Crystal; Space group; Case; Method; Remark; Result
cubic Y₂O₃; -; Ge–N defect pair (GeY–NO), charge +1, spin 1/2, on the Y site with 6 O at a mean 2.28 Å, about C1 symmetry, nucleus: O with 4 Y at 2.22 to 2.36 Å, 3.16 Å from the atom with the most spin; r2SCAN on HSE06 geometries; in a test radical the isotropic part was over 25% off the all-electron value; "isotropic ¹⁷O hyperfine coupling a -6.72 MHz; axial ¹⁷O hyperfine coupling b (A∥ = a + 2b) -3.75 MHz"
monoclinic ZrO2; P21/c; Ti on Zr's site next to a vacancy of O, charge 0, spin 1, on the O site with 3 Zr at a mean 2.09 Å, about C1 symmetry, nucleus: O with 4 Zr at 2.13 to 2.31 Å, 6.09 Å from the atom with the most spin; r2SCAN on HSE06 geometries; in a test radical the isotropic part was over 25% off the all-electron value; "isotropic ¹⁷O hyperfine coupling a -5.57 MHz; axial ¹⁷O hyperfine coupling b (A∥ = a + 2b) -0.59 MHz"
c-BN; -; O–vacancy defect pair (ON–VN), charge +1, spin 1/2, about Cs symmetry, nucleus: O with 3 B at 1.54 to 1.55 Å, part of the defect, 2.27 Å from the atom with the most spin; DFT-HSE06; this charge is never the stable one; "isotropic ¹⁷O hyperfine coupling a -35.7 MHz; axial ¹⁷O hyperfine coupling b (A∥ = a + 2b) -4.92 MHz; quadrupole coupling eQVzz/h of ¹⁷O 6.72 MHz; field-gradient asymmetry η 0.02; net spin on the atom (in its Voronoi cell) 0.034 electrons; net s spin on the atom (in its PAW sphere) 0.004 electrons"
HfO2; Pca21; Mg on Hf's site, charge -1, spin 1/2, about C1 symmetry, nucleus: O with 2 Hf at 1.99 to 2.07 Å and 1 Mg at 2.15 Å, 2.67 Å from the atom with the most spin; PBEsol on HSE06 geometries; "this charge is never the stable one; the electron may be partly the host's own"; "isotropic ¹⁷O hyperfine coupling a -5.78 MHz; axial ¹⁷O hyperfine coupling b (A∥ = a + 2b) -14.3 MHz; quadrupole coupling eQVzz/h of ¹⁷O -0.32 MHz; net spin on the atom (in its Voronoi cell) 0.092 electrons"
hafnon (HfSiO₄); -; F–F defect pair (FO–FO), charge +1, spin 1/2, about C2 symmetry, nucleus: O with 1 Si at 1.63 Å and 2 Hf at 2.19 to 2.24 Å, 1.63 Å from the atom with the most spin, mean of 2 alike; PBEsol on HSE06 geometries; this charge is never the stable one; "isotropic ¹⁷O hyperfine coupling a -39.4 MHz; axial ¹⁷O hyperfine coupling b (A∥ = a + 2b) -6.59 MHz; net spin on the atom (in its Voronoi cell) 0.043 electrons"
B1 MgO; -; Zn at the Mg position (ZnMg), charge +1, spin 1/2, about D2h symmetry, nucleus: O with 1 Zn at 2.02 Å and 5 Mg at 2.13 to 2.23 Å, with the most spin, mean of 2 alike; DD-PBE0 on HSE06 geometries; -; "isotropic ¹⁷O hyperfine coupling a -29.9 MHz; axial ¹⁷O hyperfine coupling b (A∥ = a + 2b) -41.4 MHz; quadrupole coupling eQVzz/h of ¹⁷O -6.85 MHz; net spin on the atom (in its Voronoi cell) 0.253 electrons"
ordered Hf₀.₅Zr₀.₅O₂; Pc; Ga–La defect pair (GaHf–LaHf), polar orthorhombic phase, Hf and Zr in alternate (001) planes, charge -1, spin 1/2, about C1 symmetry, nucleus: O with 1 Ga at 1.93 Å, 1 O at 2.09 Å, 1 Zr at 2.13 Å and 1 La at 2.44 Å, 2.09 Å from the atom with the most spin; DFT-HSE06; this charge is never the stable one; "isotropic ¹⁷O hyperfine coupling a -75.2 MHz; axial ¹⁷O hyperfine coupling b (A∥ = a + 2b) -71.3 MHz; net spin on the atom (in its Voronoi cell) 0.438 electrons; net s spin on the atom (in its PAW sphere) 0.012 electrons; net p spin on the atom (in its PAW sphere) 0.376 electrons"
α-quartz SiO₂; -; Hf–Mg defect pair (HfSi–MgSi), charge -1, spin 1/2, about C1 symmetry, nucleus: O with 1 Si at 1.58 Å and 1 Mg at 1.88 Å, 2.41 Å from the atom with the most spin; DFT-HSE06; HSE06, which gave the structure, may spread the hole too far; "isotropic ¹⁷O hyperfine coupling a -42.8 MHz; axial ¹⁷O hyperfine coupling b (A∥ = a + 2b) -30.3 MHz; quadrupole coupling eQVzz/h of ¹⁷O 2.46 MHz; field-gradient asymmetry η 0.65; net spin on the atom (in its Voronoi cell) 0.178 electrons; net s spin on the atom (in its PAW sphere) 0.006 electrons"